Relaxed structures from a DFT study of these cases:
- an O vacancy with added F near the interface of orthorhombic Hf0.5Zr0.5O2(100) on amorphous SiO2
- an O vacancy near the interface of orthorhombic Hf0.5Zr0.5O2(100) on amorphous SiO2

They can include metastable forms and reference structures, such as a clean host or a free molecule. Learned potentials proposed many of the starting structures, and made any amorphous part.

A periodic cell (FHf25O173Si37Zr25, charge +1), relaxed in HSE06:
261
Lattice="11.3069 0 0 0.0483 11.343 0 0 0 25.8547" pbc="T T T"
O 9.688 7.979 0.021
O 11.2 10.252 0.064
O 6.742 1.063 0.184
O 2.88 5.997 0.16
O 4.956 7.646 0.233
O 9.31 1.884 0.292
O 0.343 6.775 0.327
O 7.268 8.843 0.26
O 4.9 4.131 0.414
O 2.451 10.917 0.383
Hf 1.094 4.966 0.944
Zr 2.414 1.826 0.956
Zr 9.114 4.118 0.951
Hf 3.557 9.28 1.039
Zr 11.289 8.586 1.206
Zr 4.644 5.84 1.295
Zr 6.829 10.685 1.281
Hf 10.458 0.597 1.441
Hf 5.914 2.779 1.365
Hf 8.225 7.393 1.402
O 4.24 1.617 1.797
O 8.787 10.744 1.762
O 10.908 3.714 1.853
O 6.585 6.206 1.88
O 1.856 8.463 1.894
O 7.685 3.327 2.435
O 5.313 10.095 2.408
O 0.922 1.091 2.47
O 2.014 3.404 2.45
O 8.883 5.609 2.597
O 9.899 7.928 2.567
O 3.201 5.59 2.658
O 4.153 7.918 2.656
O 11.023 10.227 2.704
O 6.477 1.022 2.755
O 0.704 6.157 2.947
O 5.29 4.046 3.01
O 7.483 8.696 2.963
O 9.79 1.63 3.114
O 3.008 10.758 3.054
Zr 4.587 0.514 3.613
Zr 0.253 2.847 3.614
Zr 7.054 5.116 3.647
Zr 2.415 7.331 3.608
Zr 9.261 9.692 3.721
Hf 7.949 1.812 4.019
Hf 3.421 4.082 4.01
Hf 10.303 6.3 4.017
Hf 5.643 8.595 3.951
Hf 1.249 10.884 3.989
O 3.514 1.999 4.483
O 10.346 4.245 4.534
O 5.837 6.542 4.484
O 1.254 8.799 4.516
O 8.112 11.105 4.544
O 0.509 1.287 5.045
O 5.069 10.344 5.027
O 7.301 3.558 5.053
O 2.759 5.823 5.123
O 9.575 8.094 5.058
O 1.68 3.557 5.236
O 8.475 5.823 5.231
O 6.199 1.29 5.349
O 3.949 8.087 5.261
O 10.714 10.381 5.294
O 4.688 4.278 5.712
O 0.187 6.537 5.725
O 6.975 8.826 5.665
O 2.47 11.1 5.731
O 9.179 2.03 5.771
Zr 2.301 1.806 6.28
Zr 9.115 4.081 6.29
Zr 4.58 6.355 6.268
Zr 0.077 8.628 6.27
Zr 6.858 10.874 6.271
Hf 10.367 0.632 6.618
Hf 5.841 2.889 6.631
Hf 8.124 7.426 6.584
Hf 3.646 9.683 6.599
Hf 1.372 5.144 6.651
O 6.428 6.243 7.124
O 1.924 8.572 7.14
O 4.124 1.764 7.194
O 10.946 4.01 7.191
O 8.666 10.879 7.21
O 0.815 1.153 7.623
O 9.89 7.959 7.639
O 5.394 10.253 7.648
O 7.606 3.441 7.692
O 3.157 5.671 7.695
O 1.995 3.411 7.938
O 8.767 5.689 7.86
O 4.281 7.996 7.86
O 11.019 10.231 7.856
O 6.498 1.17 7.978
O 0.77 6.282 8.349
O 7.523 8.603 8.307
O 5.26 3.966 8.427
O 3.058 10.836 8.381
O 9.761 1.817 8.466
Zr 0.19 2.907 8.947
Zr 6.932 5.227 8.906
Zr 2.517 7.446 8.87
Zr 9.209 9.746 8.897
Zr 4.705 0.646 8.952
Hf 10.221 6.419 9.161
Hf 1.212 10.837 9.164
Hf 7.874 1.925 9.25
Hf 3.433 4.06 9.338
Hf 5.706 8.739 9.27
O 5.732 6.644 9.683
O 1.236 8.779 9.659
O 10.302 4.346 9.863
O 8.317 0.015 9.988
O 3.535 1.987 9.997
O 0.581 1.225 10.148
O 9.628 8.152 10.213
O 5.193 10.503 10.243
O 2.752 5.844 10.26
O 7.428 3.679 10.417
O 8.412 6.018 10.417
O 10.735 10.34 10.399
O 3.919 8.23 10.532
O 6.223 1.497 10.633
O 1.62 3.557 10.625
O 7.085 9.041 10.897
O 4.72 4.343 11.025
O 11.313 6.537 11.02
O 2.277 10.879 11.124
F 9.227 2.234 11.286
Zr 4.475 6.441 11.437
Zr 0.159 8.621 11.443
Zr 2.186 1.575 11.523
Zr 9.049 4.426 11.534
Hf 10.097 0.351 11.721
Zr 6.766 11.023 11.676
Hf 8.233 7.636 11.818
Hf 1.268 5.273 11.859
Hf 5.921 3.086 12.116
O 6.406 6.452 12.147
O 1.854 8.239 12.273
Hf 3.371 9.53 12.316
O 10.861 4.012 12.526
O 0.288 1.516 12.636
O 8.492 11.208 12.587
O 3.042 5.834 12.832
O 9.894 8.232 12.868
O 3.483 1.038 12.963
O 8.796 5.893 13.011
O 11.003 10.344 12.98
O 6.1 1.313 13.137
O 5.18 10.444 13.063
O 7.484 3.894 13.202
O 4.627 7.799 13.161
O 1.9 3.317 13.273
Si 0.289 2.909 13.439
O 7.287 8.378 13.5
O 4.544 3.454 13.561
Si 6.119 7.316 13.559
Si 4.804 0.548 13.781
O 0.834 5.873 13.767
Si 10.354 9.278 14.043
Si 7.822 5.227 14.159
O 2.708 9.882 14.163
Si 2.308 6.149 14.322
Si 3.182 3.535 14.388
O 6.502 6.104 14.604
O 0.331 8.704 14.808
O 11.045 2.701 14.888
O 9.222 9.598 15.142
O 2.918 4.913 15.175
O 2.57 7.468 15.186
Si 1.894 8.945 15.182
O 4.767 0.692 15.402
O 2.876 2.372 15.468
O 8.69 5.023 15.492
O 0.36 0.303 15.991
Si 11.061 1.775 16.215
Si 4.107 1.843 16.373
O 5.063 3.158 16.537
O 9.531 7.363 16.468
O 9.507 1.587 16.603
Si 9.227 8.95 16.649
Si 9.41 5.78 16.75
O 1.798 9.568 16.688
O 10.797 5.009 17.062
Si 0.563 10.505 17.158
O 0.544 2.637 17.326
O 7.492 3.068 17.334
O 7.803 9.153 17.44
O 10.472 9.687 17.393
Si 6.034 3.58 17.762
O 3.67 1.402 17.871
Si 8.696 2.166 17.872
Si 11.079 3.811 18.134
O 8.622 5.573 18.122
O 6.09 5.155 18.155
O 0.873 11.328 18.515
O 8.093 0.931 18.698
O 9.732 3.094 18.711
Si 7.083 8.916 18.907
Si 7.325 5.809 19.018
O 5.547 2.743 19.05
O 5.471 9.062 19.19
Si 4.239 1.846 19.346
O 0.659 4.327 19.349
O 7.309 7.38 19.301
O 1.283 6.888 19.695
O 7.801 9.952 19.916
Si 8.459 0.053 19.999
Si 0.325 10.932 19.986
O 4.684 0.53 20.14
O 0.566 9.357 20.062
O 10.08 11.23 20.108
O 3.284 2.658 20.387
O 7.453 5.058 20.432
Si 1.162 5.428 20.382
O 3.09 8.71 20.415
Si 1.556 8.222 20.573
Si 4.694 8.79 20.611
O 2.627 5.087 20.931
O 1.001 0.407 21.155
O 5.074 4.339 21.235
O 7.998 0.873 21.284
Si 3.559 3.893 21.435
O 5.203 7.445 21.359
Si 4.682 0.16 21.72
Si 6.579 4.604 21.709
O 0.183 5.521 21.673
O 5.059 9.935 21.701
O 1.07 7.938 22.098
O 7.228 3.248 22.272
O 3.266 0.418 22.395
Si 7.241 1.653 22.438
O 5.749 1.051 22.54
Si 1.692 0.629 22.579
O 6.501 5.761 22.843
Si 0.454 6.623 22.834
Si 5.474 7.014 22.896
O 3.345 3.65 23.03
O 1.378 2.101 23.176
O 4.1 6.676 23.661
O 10.406 6.768 23.697
O 1.233 10.898 23.693
O 8.08 1.389 23.802
O 6.183 8.209 23.756
O 1.617 6.215 23.864
Si 2.491 2.832 24.138
Si 2.835 6.933 24.664
O 3.3 1.732 24.986
O 2.674 8.46 25.172
Si 7.931 1.899 25.297
Si 10.195 6.439 25.282
Si 5.891 8.671 25.254
Si 1.141 11.086 25.276
O 1.86 3.567 25.5
O 10.683 4.794 25.539
O 5.219 10.094 25.643
O 7.444 3.399 25.66
O 0.59 1.207 25.802
O 8.648 5.893 25.837

A periodic cell (FHf25O173Si37Zr25, net moment 1 μB), relaxed in HSE06:
261
Lattice="11.3069 0 0 0.0483 11.343 0 0 0 25.8547" pbc="T T T"
O 9.687 7.973 0.02
O 11.203 10.241 0.058
O 6.742 1.053 0.182
O 2.88 5.993 0.158
O 4.95 7.641 0.237
O 9.312 1.877 0.29
O 0.346 6.774 0.321
O 7.265 8.839 0.256
O 4.901 4.129 0.403
O 2.451 10.916 0.386
Zr 2.406 1.821 0.964
Zr 9.114 4.113 0.955
Hf 1.094 4.968 0.965
Hf 3.555 9.285 1.067
Zr 11.289 8.58 1.21
Zr 4.641 5.83 1.302
Zr 6.829 10.678 1.291
Hf 10.457 0.589 1.444
Hf 5.906 2.774 1.363
Hf 8.221 7.387 1.401
O 4.235 1.61 1.793
O 10.907 3.702 1.848
O 8.787 10.739 1.754
O 6.584 6.199 1.871
O 1.853 8.454 1.893
O 7.679 3.316 2.427
O 2.008 3.392 2.449
O 5.308 10.081 2.409
O 0.922 1.078 2.467
O 3.182 5.577 2.647
O 8.88 5.6 2.586
O 9.895 7.919 2.564
O 6.467 1.012 2.75
O 4.146 7.905 2.662
O 11.019 10.22 2.701
O 0.695 6.146 2.932
O 5.281 4.048 2.993
O 7.479 8.692 2.953
O 3.006 10.739 3.04
O 9.786 1.622 3.106
Zr 4.583 0.503 3.621
Zr 0.247 2.836 3.621
Zr 7.051 5.108 3.648
Zr 2.41 7.322 3.621
Zr 9.261 9.68 3.73
Hf 7.944 1.802 4.02
Hf 3.415 4.074 4.012
Hf 10.297 6.29 4.017
Hf 5.643 8.582 3.959
Hf 1.248 10.869 3.995
O 3.512 1.99 4.473
O 10.341 4.235 4.52
O 5.833 6.532 4.47
O 1.249 8.789 4.509
O 8.105 11.094 4.532
O 0.504 1.274 5.04
O 7.292 3.547 5.04
O 5.063 10.334 5.027
O 2.752 5.812 5.113
O 9.569 8.082 5.053
O 1.677 3.544 5.23
O 8.472 5.811 5.217
O 6.194 1.277 5.339
O 3.948 8.075 5.261
O 10.713 10.366 5.292
O 4.684 4.268 5.697
O 0.188 6.529 5.705
O 6.974 8.816 5.654
O 2.475 11.092 5.717
O 9.174 2.016 5.752
Zr 2.295 1.797 6.288
Zr 9.107 4.071 6.292
Zr 4.577 6.344 6.279
Zr 0.064 8.613 6.287
Zr 6.855 10.864 6.275
Hf 10.358 0.623 6.627
Hf 5.83 2.879 6.634
Hf 8.12 7.41 6.591
Hf 3.642 9.674 6.607
Hf 1.363 5.136 6.655
O 6.422 6.236 7.108
O 1.917 8.57 7.127
O 4.12 1.745 7.185
O 10.944 3.995 7.167
O 8.663 10.854 7.195
O 0.82 1.13 7.615
O 9.881 7.943 7.637
O 7.6 3.428 7.671
O 3.148 5.663 7.68
O 5.397 10.237 7.652
O 8.768 5.67 7.84
O 1.984 3.406 7.939
O 4.266 7.987 7.857
O 11.01 10.22 7.857
O 6.495 1.159 7.967
O 0.754 6.29 8.322
O 7.512 8.58 8.291
O 9.757 1.805 8.422
O 5.239 3.953 8.402
O 3.06 10.831 8.37
Zr 6.943 5.21 8.919
Zr 2.502 7.432 8.873
Zr 9.194 9.716 8.902
Zr 4.717 0.628 8.961
Zr 0.165 2.917 8.957
Hf 7.876 1.919 9.249
Hf 10.206 6.365 9.203
Hf 1.212 10.845 9.154
Hf 3.436 4.046 9.339
Hf 5.7 8.715 9.277
O 1.26 8.801 9.65
O 5.7 6.626 9.671
O 10.343 4.355 9.846
O 3.541 1.973 9.983
O 8.351 11.33 9.954
O 0.57 1.224 10.149
O 2.751 5.826 10.243
O 9.638 8.128 10.219
O 5.171 10.479 10.257
O 7.357 3.661 10.352
O 8.332 6.013 10.387
O 10.734 10.332 10.393
O 3.903 8.22 10.527
O 6.229 1.456 10.626
O 1.636 3.537 10.637
O 7.107 9.033 10.86
O 4.713 4.334 11.027
O 0.113 6.591 10.97
F 9.306 2.205 11.125
O 2.278 10.893 11.112
Zr 4.465 6.433 11.429
Zr 0.181 8.63 11.43
Zr 2.196 1.579 11.516
Zr 8.981 4.383 11.63
Hf 10.129 0.361 11.705
Zr 6.787 10.999 11.67
Hf 8.255 7.601 11.809
Hf 1.238 5.253 11.853
Hf 5.962 3.099 12.106
O 6.38 6.478 12.162
O 1.859 8.292 12.306
Hf 3.387 9.552 12.313
O 10.873 3.996 12.54
O 0.311 1.508 12.646
O 8.507 11.27 12.567
O 3.018 5.844 12.813
O 9.917 8.241 12.856
O 3.492 1.042 12.96
O 11.004 10.364 12.992
O 6.12 1.333 13.133
O 8.745 5.975 13.088
O 4.6 7.844 13.139
O 5.197 10.464 13.072
O 1.911 3.314 13.284
O 7.401 3.98 13.294
Si 0.305 2.902 13.445
O 7.266 8.463 13.435
Si 6.103 7.397 13.538
O 4.555 3.461 13.559
Si 4.824 0.574 13.771
O 0.819 5.885 13.763
Si 10.364 9.282 14.035
Si 7.762 5.318 14.214
O 2.729 9.91 14.177
Si 2.297 6.161 14.305
Si 3.196 3.552 14.379
O 6.468 6.243 14.651
O 0.336 8.729 14.824
O 11.058 2.697 14.897
O 9.226 9.584 15.143
O 2.92 4.933 15.161
O 2.569 7.478 15.174
Si 1.907 8.961 15.173
O 4.79 0.722 15.398
O 2.894 2.401 15.48
O 8.615 5.073 15.557
O 0.383 0.306 15.997
Si 11.078 1.774 16.219
Si 4.13 1.869 16.367
O 5.085 3.184 16.55
O 9.555 7.373 16.517
O 9.524 1.58 16.614
Si 9.242 8.96 16.655
O 1.814 9.566 16.693
Si 9.406 5.792 16.783
O 10.788 4.992 17.054
Si 0.583 10.505 17.158
O 0.556 2.634 17.336
O 7.514 3.076 17.347
O 10.482 9.707 17.399
O 7.818 9.165 17.454
Si 6.059 3.595 17.772
O 3.697 1.42 17.869
Si 8.71 2.162 17.876
Si 11.084 3.808 18.134
O 6.127 5.169 18.172
O 8.67 5.586 18.189
O 0.894 11.325 18.521
O 8.091 0.931 18.698
O 9.746 3.082 18.725
Si 7.092 8.925 18.915
O 5.566 2.762 19.062
Si 7.35 5.821 19.051
O 5.476 9.062 19.192
Si 4.258 1.859 19.344
O 0.662 4.334 19.346
O 7.323 7.394 19.324
O 1.286 6.891 19.696
O 7.796 9.964 19.932
Si 8.463 0.062 20.001
Si 0.331 10.936 19.986
O 4.702 0.541 20.137
O 0.567 9.36 20.071
O 10.084 11.233 20.097
O 3.297 2.665 20.387
Si 1.164 5.431 20.383
O 3.093 8.708 20.415
O 7.461 5.072 20.467
Si 1.557 8.224 20.578
Si 4.697 8.789 20.612
O 2.63 5.088 20.931
O 0.994 0.412 21.161
O 5.076 4.349 21.249
O 8.012 0.893 21.284
Si 3.561 3.896 21.443
O 5.206 7.447 21.363
Si 4.686 0.165 21.715
Si 6.577 4.611 21.733
O 0.186 5.521 21.673
O 5.056 9.939 21.696
O 1.068 7.937 22.099
O 7.223 3.251 22.291
O 3.267 0.428 22.38
Si 7.247 1.655 22.445
O 5.757 1.046 22.54
Si 1.694 0.634 22.583
Si 0.454 6.621 22.839
O 6.495 5.768 22.864
Si 5.468 7.022 22.906
O 3.342 3.65 23.034
O 1.377 2.106 23.175
O 4.09 6.682 23.659
O 10.405 6.763 23.695
O 1.243 10.897 23.693
O 8.085 1.381 23.805
O 6.17 8.221 23.759
O 1.619 6.217 23.863
Si 2.488 2.833 24.148
Si 2.832 6.939 24.674
O 3.295 1.726 24.983
O 2.671 8.464 25.176
Si 7.931 1.891 25.302
Si 10.195 6.434 25.285
Si 5.881 8.671 25.264
Si 1.144 11.079 25.279
O 1.858 3.565 25.507
O 10.685 4.792 25.543
O 7.444 3.392 25.654
O 5.212 10.094 25.652
O 0.587 1.2 25.797
O 8.646 5.886 25.83

A periodic cell (FHf25O173Si37Zr25, charge -1), relaxed in HSE06:
261
Lattice="11.3069 0 0 0.0483 11.343 0 0 0 25.8547" pbc="T T T"
O 9.689 7.968 0.018
O 11.212 10.23 0.05
O 6.747 1.045 0.176
O 2.883 5.991 0.152
O 4.949 7.637 0.237
O 9.319 1.872 0.286
O 0.352 6.773 0.315
O 7.266 8.836 0.25
O 4.905 4.128 0.386
O 2.456 10.918 0.39
Zr 2.403 1.816 0.969
Zr 9.117 4.109 0.955
Hf 1.099 4.971 0.98
Hf 3.557 9.293 1.093
Zr 11.291 8.574 1.213
Zr 4.641 5.823 1.303
Zr 6.834 10.674 1.297
Hf 10.46 0.581 1.443
Hf 5.902 2.772 1.354
Hf 8.22 7.382 1.399
O 8.791 10.734 1.743
O 4.234 1.606 1.787
O 10.911 3.696 1.842
O 6.586 6.192 1.857
O 1.854 8.448 1.893
O 7.677 3.307 2.411
O 2.004 3.381 2.446
O 5.308 10.07 2.41
O 0.927 1.067 2.461
O 3.167 5.566 2.631
O 8.879 5.594 2.577
O 9.895 7.911 2.56
O 6.464 1.004 2.738
O 4.144 7.893 2.663
O 11.019 10.213 2.697
O 0.69 6.138 2.92
O 7.478 8.69 2.94
O 5.275 4.052 2.971
O 3.009 10.723 3.028
O 9.788 1.616 3.093
Zr 4.588 0.496 3.629
Zr 0.246 2.825 3.626
Zr 7.051 5.101 3.645
Zr 2.411 7.314 3.63
Zr 9.265 9.669 3.735
Hf 7.944 1.792 4.013
Hf 3.409 4.067 4.009
Hf 10.297 6.281 4.019
Hf 5.645 8.573 3.964
Hf 1.252 10.856 3.999
O 3.514 1.984 4.463
O 10.342 4.225 4.504
O 5.833 6.524 4.452
O 1.248 8.779 4.502
O 8.103 11.084 4.519
O 0.505 1.262 5.033
O 7.288 3.534 5.013
O 9.566 8.069 5.046
O 5.06 10.323 5.027
O 2.748 5.801 5.101
O 1.677 3.533 5.224
O 8.474 5.795 5.208
O 6.188 1.263 5.318
O 3.947 8.064 5.257
O 10.715 10.352 5.288
O 6.978 8.809 5.638
O 9.177 2.001 5.728
O 4.684 4.261 5.672
O 0.192 6.519 5.694
O 2.481 11.082 5.705
Zr 2.294 1.789 6.298
Zr 9.104 4.053 6.289
Zr 4.57 6.333 6.284
Zr 0.059 8.601 6.299
Zr 6.853 10.857 6.276
Hf 10.357 0.612 6.631
Hf 5.819 2.869 6.624
Hf 8.117 7.399 6.591
Hf 3.639 9.665 6.618
Hf 1.358 5.125 6.664
O 10.941 3.985 7.15
O 6.416 6.228 7.082
O 1.913 8.563 7.123
O 4.119 1.722 7.178
O 8.661 10.839 7.185
O 0.83 1.105 7.605
O 7.595 3.408 7.622
O 9.877 7.927 7.626
O 3.139 5.662 7.667
O 5.402 10.224 7.654
O 8.76 5.657 7.837
O 4.263 7.974 7.849
O 6.496 1.141 7.94
O 1.98 3.399 7.938
O 11.003 10.206 7.856
O 0.741 6.279 8.319
O 7.503 8.562 8.265
O 9.762 1.8 8.381
O 5.218 3.953 8.357
O 3.063 10.813 8.367
Zr 6.941 5.2 8.914
Zr 2.502 7.412 8.882
Zr 9.183 9.688 8.908
Zr 4.736 0.608 8.977
Zr 0.158 2.913 8.967
Hf 7.881 1.9 9.225
Hf 10.195 6.314 9.225
Hf 1.214 10.828 9.156
Hf 5.696 8.694 9.283
Hf 3.453 4.025 9.363
O 1.26 8.783 9.649
O 5.704 6.622 9.668
O 10.359 4.341 9.836
O 8.396 11.32 9.943
O 3.546 1.959 9.975
O 0.563 1.208 10.139
O 7.302 3.639 10.225
O 2.728 5.803 10.235
O 9.629 8.099 10.211
O 5.144 10.443 10.272
O 8.32 5.972 10.424
O 10.741 10.305 10.389
O 3.887 8.189 10.518
O 6.246 1.385 10.578
O 1.635 3.511 10.644
O 7.139 9.032 10.804
F 9.338 2.197 11.044
O 4.742 4.357 10.998
O 0.091 6.578 10.982
O 2.278 10.89 11.101
Zr 4.453 6.398 11.435
Zr 0.173 8.617 11.431
Zr 2.196 1.575 11.52
Hf 10.123 0.359 11.673
Zr 6.792 10.975 11.679
Zr 8.787 4.288 11.755
Hf 8.255 7.582 11.802
Hf 1.185 5.216 11.855
Hf 6.091 3.084 12.073
O 6.362 6.508 12.184
O 1.843 8.309 12.318
Hf 3.385 9.555 12.316
O 0.304 1.494 12.642
O 10.801 3.965 12.551
O 8.518 11.265 12.558
O 2.97 5.85 12.796
O 9.908 8.247 12.855
O 3.472 1.034 12.971
O 10.998 10.368 12.987
O 6.146 1.314 13.108
O 8.706 6.023 13.139
O 4.57 7.869 13.134
O 5.181 10.478 13.075
O 1.883 3.314 13.281
Si 0.278 2.89 13.437
O 7.232 8.558 13.355
O 7.322 4.069 13.486
Si 6.088 7.476 13.527
O 4.558 3.458 13.565
Si 4.831 0.607 13.754
O 0.778 5.875 13.761
Si 10.351 9.294 14.026
O 2.719 9.912 14.184
Si 7.729 5.417 14.301
Si 2.26 6.156 14.292
Si 3.204 3.559 14.355
O 6.473 6.413 14.713
O 0.314 8.749 14.839
O 11.05 2.695 14.9
O 2.892 4.935 15.145
O 9.212 9.578 15.147
O 2.532 7.471 15.167
Si 1.892 8.961 15.167
O 4.813 0.761 15.386
O 2.896 2.424 15.487
O 8.59 5.184 15.647
O 0.426 0.325 15.998
Si 11.098 1.782 16.219
Si 4.147 1.904 16.352
O 9.55 1.565 16.631
O 5.101 3.219 16.563
O 9.611 7.422 16.617
Si 9.253 8.999 16.674
O 1.812 9.557 16.699
Si 9.436 5.841 16.851
O 10.809 5.011 17.079
Si 0.605 10.526 17.158
O 0.57 2.646 17.338
O 7.54 3.087 17.346
O 10.478 9.78 17.407
O 7.823 9.197 17.47
Si 6.088 3.614 17.773
O 3.727 1.443 17.86
Si 8.728 2.165 17.876
Si 11.098 3.813 18.142
O 6.178 5.184 18.186
O 8.734 5.613 18.277
O 0.924 11.338 18.528
O 8.093 0.941 18.699
O 9.762 3.08 18.732
Si 7.095 8.945 18.925
O 5.594 2.784 19.07
Si 7.381 5.84 19.085
O 5.477 9.072 19.195
Si 4.283 1.879 19.333
O 7.331 7.417 19.34
O 0.676 4.322 19.363
O 1.285 6.889 19.698
Si 8.47 0.077 20.003
O 7.789 9.986 19.951
Si 0.34 10.942 19.981
O 4.722 0.558 20.13
O 0.571 9.364 20.06
O 10.091 11.237 20.089
O 3.317 2.679 20.379
Si 1.171 5.43 20.39
O 3.093 8.703 20.416
O 7.471 5.099 20.506
Si 1.553 8.225 20.574
Si 4.696 8.794 20.613
O 2.638 5.097 20.939
O 0.993 0.41 21.168
O 8.035 0.923 21.282
O 5.083 4.361 21.261
Si 3.569 3.901 21.447
O 5.213 7.455 21.366
Si 4.692 0.178 21.706
O 0.19 5.522 21.677
O 5.046 9.949 21.693
Si 6.579 4.624 21.759
O 1.054 7.945 22.093
O 7.222 3.261 22.313
O 3.274 0.452 22.366
Si 7.258 1.663 22.45
O 5.771 1.045 22.534
Si 1.7 0.641 22.585
Si 0.453 6.627 22.841
O 6.489 5.779 22.89
Si 5.463 7.036 22.913
O 3.343 3.648 23.035
O 1.376 2.112 23.175
O 4.082 6.698 23.653
O 10.402 6.762 23.694
O 1.262 10.897 23.692
O 8.096 1.376 23.804
O 6.162 8.239 23.759
O 1.621 6.23 23.859
Si 2.489 2.834 24.154
Si 2.83 6.95 24.681
O 3.294 1.721 24.978
O 2.67 8.474 25.182
Si 7.937 1.885 25.304
Si 10.198 6.43 25.286
Si 5.876 8.674 25.272
Si 1.152 11.073 25.28
O 1.862 3.564 25.51
O 10.691 4.792 25.543
O 7.449 3.387 25.643
O 5.209 10.096 25.662
O 0.588 1.193 25.79
O 8.649 5.881 25.824
